In2AlN2P (space group I-4m2) by r2SCAN meta-GGA (remark: doubtful) → DOS within ~0.2 eV of EF 0.022 states/eV per atom
Hf2Ge (space group I4/mcm) by BLYP (remark: doubtful: the k-mesh, or the interpolation on it, may be too coarse) → DOS within ~0.2 eV of EF 0.418 states/eV per atom